Computed values

r²SCAN+rVV10 gives a sheet of alpha-SnSe (thickness 1 layer) a cleavage energy of 0.5 J/m2.